Compound & Space group & Method & Result & lab value \\
\hline
CsF6LaRb2 & R3, #146 & r2SCAN meta-GGA & ρ 3.94 g/cm³; E_coh per atom 4.65 eV/atom & - \\
Rh2Te & I4/mmm & GGA-PBE & ρ 9.97 g/cm³; E_coh per atom 4.79 eV/atom; total DOS at the Fermi energy 0.49 per eV per atom & - \\
Al2O2BrCl & Pmm2 & r2SCAN meta-GGA & ρ 3.44 g/cm³; E_hull (compound itself excluded from the hull) 30 meV atom⁻¹; E_coh per atom 5.07 eV/atom & - \\
CoMnF4 & P2/m & r2SCAN+U & ρ 4.26 g/cm³; E_hull (compound itself excluded from the hull) 46 meV atom⁻¹ & - \\
orthorhombic NaTaO3 & Pnma & GGA-PBE & ρ 6.91 g/cm³; E_hull (compound itself excluded from the hull) -90 meV atom⁻¹; E_coh per atom 6.36 eV/atom & density 7.119 g/cm³ (perovskite type, X-ray cell volume) \\
FeTc2O4 & Imm2 & r2SCAN meta-GGA & ρ 6.72 g/cm³; E_hull (compound itself excluded from the hull) 233 meV atom⁻¹; E_coh per atom 5.35 eV/atom & - \\
NaTlFe2O6 & R3 & r2SCAN+U & ρ 6.77 g/cm³; total DOS at the Fermi energy 0.046 per eV per atom & - \\
BiNaO6V2 & I4mm, #107 & r2SCAN+U & ρ 5.56 g/cm³ & - \\
AlNiO2 & R-3m, #166 & r2SCAN meta-GGA & ρ 5.03 g/cm³; E_hull (compound itself excluded from the hull) 124 meV atom⁻¹; E_coh per atom 5.72 eV/atom; total DOS at the Fermi energy 0.21 per eV per atom & - \\
Gd8H2N4O5 & R-3m, #166 & r2SCAN meta-GGA & ρ 8.39 g/cm³; E_hull (compound itself excluded from the hull) 67 meV atom⁻¹; E_coh per atom 6.12 eV/atom & - \\
BrCuO2Sr2 & R-3m, #166 & GGA-PBE & ρ 4.25 g/cm³; E_hull (compound itself excluded from the hull) -40 meV atom⁻¹; E_coh per atom 4.48 eV/atom & - \\
CaCuFS & P4/nmm, #129 & r2SCAN meta-GGA & ρ 4.28 g/cm³; E_hull (compound itself excluded from the hull) 3 meV atom⁻¹; E_coh per atom 4.74 eV/atom & - \\